Calculated properties

* TiMnPtAl (110) in F-43m, 8.5 Å thick: DFT (r2SCAN) (remark: doubtful) magnetic moment 0.50 Bohr magnetons per atom
* lacunar spinel V4GeSe8 (001), 5.0 Å thick: HISS magnetic moment 0.62 Bohr magnetons per atom